Computed values

Task: estimate the HISS result for substitutional Ta on the Hf site in Hf1 O2 (Pca21) (total spin moment of 0 μB in the +1 charge state and 1 μB in the 0 charge state) (remark: such values missed their lab check).
Answer: relaxation energy (charge +1, from the geometry of charge 0) 1.04 eV, Huang Rhys factor (charge +1, from the geometry of charge 0) 18, effective phonon energy (charge +1, along the +1/0 configuration coordinate) 50 meV, relaxation energy (charge 0, from the geometry of charge +1) 1.01 eV, Huang Rhys factor (charge 0, from the geometry of charge +1) 18 and effective phonon energy (charge 0, along the +1/0 configuration coordinate) 49 meV

Q: What does r2SCAN give for interstitial Fe in β-Si3N4 (N↑ − N↓ equivalent to 2 μB at q = 0 and 3 μB at q = -1, higher-lying local minimum at q = -1) (remark: from an extrapolated curve; such values missed their lab check)?
A: The relaxation energy (charge -1, from the geometry of charge 0) is 1.14 eV and the Huang Rhys factor (charge -1, from the geometry of charge 0) is 27.

Task: estimate the HSE06 result for interstitial Au in Ga1 N1 (N↑ − N↓ equivalent to 0 μB at q = +1 and 1 μB at q = 0, higher-lying local minimum at q = +1) (remark: from an extrapolated curve; such values missed their lab check).
Answer: relaxation energy (charge 0, from the geometry of charge +1) 1.14 eV

Task: estimate the HISS result for substitutional P on the O site in α-quartz SiO2 (P3221) (total spin moment of 0 μB in the +3 charge state and 1 μB in the +2 charge state) (remark: it has rearranged away from the named sites; one charge is never the lowest (negative U); a lower electronic state was found; an unsure charge correction; such values missed their lab check).
Answer: relaxation energy (charge +3, from the geometry of charge +2) 2.11 eV and relaxation energy (charge +2, from the geometry of charge +3) 2.87 eV